cubic Sr2EuSbO6 [Fm-3m] / DFT-r2SCAN (remark: the magnetic order is undecided) / maximum local magnetic moment 5.86 μ_B / saturation magnetization 0.47 T / energy by which FM order is favored over the best competing order 0.0 meV per magnetic atom
tetragonal YFe [I4_1/amd] / DFT-r2SCAN / magnetization M 0.00 μB per atom
TaI4 [Cmc21] / r2SCAN+rVV10 / ΔHf -0.53 eV/atom
trigonal Li2SrS2 [P-3m1] / DFT-HSE06 / calculated minimum direct band gap 4.86 eV
cubic Ba2NbMoO6 [Fm-3m] / r2SCAN+U / density 6.67 g/cm³ / decomposition energy ΔEd (compound minus competing phases) -66 meV atom⁻¹
Cr2O3 [R-3c], transition: Néel / r2SCAN fit to orders / Curie–Weiss temperature ΘCW from exchange parameters fitted to magnetic orderings -322 K / magnon bandwidth from energy mapping 76 meV / magnon velocity from energy mapping 16.9 km/s; vs experiment: Curie-Weiss temperature -490 K (α)
triclinic K3AlZrBr10 [P1] / DFT-HSE06 / calculated electronic band gap 3.85 eV
A15 trivanadium silicide / DFT-r2SCAN (remark: the magnetic order is undecided) / maximum local magnetic moment 0.18 μ_B / saturation magnetization 0.17 T / unsigned degree of spin polarisation at EF 32 % / energy by which FM order is favored over the best competing order 4 meV per magnetic atom
K3AsO4 [I-42m] / DFT-HSE06 / calculated minimum direct band gap 5.23 eV / density 2.80 g/cm³ / decomposition energy ΔEd (compound minus competing phases) 41 meV atom⁻¹; vs experiment: K3AsO4 (phase not stated): density 2.8 g/cm³ (298 K)
monoclinic LiInSnF6 [Pc] / DFT-r2SCAN / average volume per atom 15.3 Å3/atom
cubic Mn3Ge [Pm-3n] / DFT-r2SCAN (remark: the magnetic order is undecided) / magnetization M 0.00 μB per atom; vs experiment: Mn3Ge (D0_22, I4/mmm): saturation moment per atom 0.23 μB (298 K, composition Mn3.4Ge)
tetragonal Cs2LiYBi2 [P-4m2] / r2SCAN+rVV10 / magnetization M 0.00 μB per atom